Calculated properties

| crystal | system | theory | remark | result |
|---|---|---|---|---|
| amorphous In-Ga-Zn-O (In:Ga:Zn = 1:1:2) | Zn atom (bonded to 4 O at 1.98 to 2.18 Å), non-defective cell, melt-quench realization 8 | r2SCAN with semicore states | such values missed their lab check; a learned potential made the glass | ⁶⁷Zn NMR quadrupolar coupling parameter C_Q 19.4 MHz |
| amorphous GaZnO_x (Ga/Zn = 1/5) | Zn atom (with a share of the trapped electrons; neighbours O at 1.92 and 2.05 Å; nearest metal Zn at 2.41 Å; 1.84 Å from the defect) at an O vacancy holding one H (charge -1; as H on metal; the missing O was bonded to 4 Zn; nearest metals Zn at 1.6 Å, Zn at 1.8 Å, Zn at 1.8 Å, Zn at 2.5 Å and Zn at 3.4 Å) | r2SCAN meta-GGA | such values missed their lab check; a learned potential made the glass; metals trap two of the electrons, and in HSE06 such forms are almost never as stable as charge +1 | ⁶⁷Zn NMR quadrupolar coupling parameter C_Q 39.6 MHz; electric field gradient asymmetry parameter 0.61 |
| amorphous Ga-Zn oxide (Ga:Zn = 1:1) | Zn atom (bonded to 4 O; 3.67 Å from the defect) at an O vacancy with one H 2.2 Å away (charge -1; as H on metal; the missing O was bonded to 1 Ga and 3 Zn; the metals nearest to the vacant site are Ga at 1.5 Å, Zn at 1.7 Å, Zn at 1.8 Å, Zn at 2.0 Å and Ga at 3.3 Å) | LAK on r2SCAN geometries | such values missed their lab check; a learned potential made the glass; metals trap two of the electrons; the sign means little, as η is near 1 | ⁶⁷Zn NMR quadrupolar coupling parameter C_Q -20.9 MHz |
| amorphous Ga-Zn oxide (Ga:Zn = 2:1) | Zn atom (bonded to 4 O; 3.86 Å from the defect) at interstitial H (charge -1; as H on metal; nearest metals Zn at 1.7 Å, Zn at 1.7 Å, Ga at 2.5 Å, Ga at 3.1 Å and Ga at 3.3 Å) | r2SCAN meta-GGA | such values missed their lab check; a learned potential made the glass; usually not the lowest form at this charge; includes a lasting rearrangement of the glass; the sign means little, as η is near 1 | ⁶⁷Zn NMR quadrupolar coupling parameter C_Q -10.3 MHz; electric field gradient asymmetry parameter 0.97 |
| low-density amorphous InGaZnO4 (5.53 g/cm³) | Zn atom (neighbours O at 1.94, 1.97, 1.99 and 2.10 Å; nearest metal Zn at 2.93 Å; 3.66 Å from the defect) at interstitial H (charge +1; as a hydroxyl; nearest metals Ga at 2.3 Å, Zn at 2.3 Å, Zn at 2.7 Å, Ga at 2.8 Å and In at 3.0 Å) | r2SCAN meta-GGA | such values missed their lab check; a learned potential made the glass; the sign means little, as η is near 1 | ⁶⁷Zn NMR quadrupolar coupling parameter C_Q 21.1 MHz; electric field gradient asymmetry parameter 0.93 |
| amorphous InZnO_x (In/Zn = 1/2) | Zn atom (bonded to 4 O; 3.43 Å from the defect) at interstitial H (charge +1; as a hydroxyl; nearest metals Zn at 2.2 Å, In at 2.5 Å, In at 2.7 Å, Zn at 2.8 Å and Zn at 2.9 Å) | LAK on r2SCAN geometries | such values missed their lab check; a learned potential made the glass | ⁶⁷Zn NMR quadrupolar coupling parameter C_Q -13.9 MHz |
| amorphous GaZnO_x (Ga/Zn = 1/2) | Zn atom (bonded to 4 O; to 5 O without the defect; 2.73 Å from the defect) at an O vacancy (charge +2; the missing O was bonded to 4 Zn; nearest metals Zn at 2.4 Å, Zn at 2.5 Å, Zn at 2.7 Å, Zn at 2.8 Å and Zn at 3.2 Å) | LAK on r2SCAN geometries | such values missed their lab check; a learned potential made the glass; the sign means little, as η is near 1 | ⁶⁷Zn NMR quadrupolar coupling parameter C_Q 26.2 MHz |
| amorphous In-Ga-Zn-O (In:Ga:Zn = 5:1:6) | Zn atom (bonded to 4 O; 2.79 Å from the defect) at an O vacancy with one H 2.7 Å away (charge -1; as H on metal; the missing O was bonded to 2 In and 2 Zn; the metals nearest to the vacant site are In at 1.7 Å, Zn at 1.9 Å, In at 2.0 Å, Zn at 2.7 Å and Ga at 3.6 Å) | LAK on r2SCAN geometries | such values missed their lab check; a learned potential made the glass; it may ionize in a larger cell; metals trap two of the electrons, and in HSE06 such forms are almost never as stable as charge +1 | ⁶⁷Zn NMR quadrupolar coupling parameter C_Q -25.7 MHz |
| amorphous In-Zn oxide (In:Zn = 1:5) | Zn atom (bonded to 4 O; 3.19 Å from the defect) at an O vacancy holding one H (charge +1; as H on metal; the missing O was bonded to 1 In and 3 Zn; nearest metals Zn at 2.0 Å, Zn at 2.2 Å, In at 2.6 Å, Zn at 2.7 Å and Zn at 3.2 Å) | HSE06 on r2SCAN geometries | such values missed their lab check; a learned potential made the glass | ⁶⁷Zn NMR quadrupolar coupling parameter C_Q 34.3 MHz |
| amorphous InZnO_x (In/Zn = 1/3) | Zn atom (bonded to 4 O at 1.89 to 2.04 Å), non-defective cell, melt-quench realization 6 | LAK on r2SCAN geometries | such values missed their lab check; a learned potential made the glass | ⁶⁷Zn NMR quadrupolar coupling parameter C_Q 24.0 MHz |
| amorphous In-Ga-Zn-O (In:Ga:Zn = 2:1:1) | Zn atom (neighbours O at 1.98, 2.01, 2.08 and 2.12 Å; H at 1.68 Å; nearest metal Zn at 2.74 Å; 1.68 Å from the defect) at an O vacancy holding one H (charge -1; as H on metal; the missing O was bonded to 1 In, 1 Ga and 1 Zn; nearest metals Ga at 1.5 Å, In at 1.9 Å, Zn at 2.4 Å, Ga at 3.4 Å and Ga at 3.6 Å) | LAK on r2SCAN geometries | such values missed their lab check; a learned potential made the glass; it may ionize in a larger cell; metals trap two of the electrons, and in HSE06 such forms are almost never as stable as charge +1 | ⁶⁷Zn NMR quadrupolar coupling parameter C_Q 11.9 MHz; electric field gradient asymmetry parameter 0.64 |
| amorphous In-Ga-Zn-O (In:Ga:Zn = 1:3:6) | Zn atom (bonded to 4 O at 1.91 to 2.07 Å), non-defective cell, melt-quench realization 6 | r2SCAN with semicore states | such values missed their lab check; a learned potential made the glass | ⁶⁷Zn NMR quadrupolar coupling parameter C_Q 31.7 MHz |
| amorphous InZnO_x (In/Zn = 1/1) | Zn atom (bonded to 4 O at 1.89 to 2.09 Å), non-defective cell, melt-quench realization 7 | r2SCAN with semicore states | such values missed their lab check; a learned potential made the glass | ⁶⁷Zn NMR quadrupolar coupling parameter C_Q 28.6 MHz |
| amorphous In-Ga-Zn-O (In:Ga:Zn = 1:1:4) | Zn atom (with a share of the trapped electrons; neighbours O at 2.00, 2.07, 2.14 and 2.25 Å; nearest metal In at 2.65 Å; 2.74 Å from the defect) at interstitial H (charge -1; as a hydroxyl; nearest metals Ga at 2.4 Å, Ga at 2.6 Å, Ga at 2.6 Å, Zn at 2.7 Å and Zn at 2.8 Å) | HSE06 on r2SCAN geometries | such values missed their lab check; a learned potential made the glass; it may ionize in a larger cell; metals trap two of the electrons, and in HSE06 such forms are almost never as stable as charge +1; includes a lasting rearrangement of the glass | ⁶⁷Zn NMR quadrupolar coupling parameter C_Q -12.2 MHz; electric field gradient asymmetry parameter 0.67 |
| amorphous In-Ga-Zn-O (In:Ga:Zn = 3:2:1) | Zn atom (bonded to 5 O; to 4 O without the defect; 2.65 Å from the defect) at an O vacancy holding two H (charge 0; as two H on metals; the missing O was bonded to 2 In, 1 Ga and 1 Zn; nearest metals Zn at 1.7 Å, Ga at 2.0 Å, In at 2.8 Å, In at 2.8 Å and In at 3.2 Å) | r2SCAN meta-GGA | such values missed their lab check; a learned potential made the glass; includes a lasting rearrangement of the glass | ⁶⁷Zn NMR quadrupolar coupling parameter C_Q 36.7 MHz; electric field gradient asymmetry parameter 0.47 |
| amorphous InZnO_x (In/Zn = 5/1) | Zn atom (bonded to 5 O; 3.97 Å from the defect) at interstitial H (charge +1; as a hydroxyl; nearest metals Zn at 2.3 Å, Zn at 2.3 Å, In at 2.5 Å, In at 2.6 Å and In at 2.7 Å) | HSE06 on r2SCAN geometries | such values missed their lab check; a learned potential made the glass | ⁶⁷Zn NMR quadrupolar coupling parameter C_Q -21.4 MHz |
| amorphous In-Ga-Zn-O (In:Ga:Zn = 1:2:1) | Zn atom (bonded to 4 O at 1.89 to 2.09 Å), non-defective cell, melt-quench realization 7 | r2SCAN with semicore states | such values missed their lab check; a learned potential made the glass | ⁶⁷Zn NMR quadrupolar coupling parameter C_Q -26.1 MHz |
| amorphous In-Ga-Zn-O (In:Ga:Zn = 2:1:3) | Zn atom (bonded to 4 O; 3.75 Å from the defect) at an O vacancy (charge +2; the missing O was bonded to 2 In and 2 Zn; nearest metals In at 2.4 Å, In at 2.4 Å, Zn at 2.6 Å, Zn at 3.4 Å and Zn at 3.5 Å) | LAK on r2SCAN geometries | such values missed their lab check; a learned potential made the glass | ⁶⁷Zn NMR quadrupolar coupling parameter C_Q 21.6 MHz |
| amorphous In-Ga-Zn oxide (In:Ga:Zn = 3:1:1) | Zn atom (bonded to 4 O at 1.93 to 2.08 Å), defect-free, quenched sample 7 | r2SCAN with semicore states | such values missed their lab check; a learned potential made the glass; the sign means little, as η is near 1 | ⁶⁷Zn NMR quadrupolar coupling parameter C_Q 14.5 MHz |
| amorphous In-Zn oxide (In:Zn = 2:1) | Zn atom (bonded to 4 O; 3.10 Å from the defect) at an O vacancy holding one H (charge -1; as H on metal; the missing O was bonded to 3 In; nearest metals In at 1.9 Å, In at 2.0 Å, In at 2.7 Å, Zn at 3.0 Å and Zn at 3.1 Å) | HSE06 on r2SCAN geometries | such values missed their lab check; a learned potential made the glass; it may ionize in a larger cell; metals trap two of the electrons, and in HSE06 such forms are almost never as stable as charge +1 | ⁶⁷Zn NMR quadrupolar coupling parameter C_Q 29.0 MHz |
| amorphous In-Ga-Zn oxide (In:Ga:Zn = 4:1:1) | Zn atom (bonded to 4 O; 3.70 Å from the defect) at an O vacancy holding one H (charge -1; as H on metal; the missing O was bonded to 2 In, 1 Ga and 1 Zn; nearest metals In at 1.7 Å, Ga at 1.8 Å, Zn at 2.3 Å, In at 2.5 Å and Zn at 3.8 Å) | HSE06 on r2SCAN geometries | such values missed their lab check; a learned potential made the glass; metals trap two of the electrons, and in HSE06 such forms are almost never as stable as charge +1 | ⁶⁷Zn NMR quadrupolar coupling parameter C_Q 20.0 MHz |